crystal	space group	functional	remark	highest phonon wavenumber at q = 0 (without LO–TO splitting) [cm^-1]
Ga6ScLuN8	C2/m, No. 12	PET-OMat-S (machine-learned potential)	without LO-TO splitting	681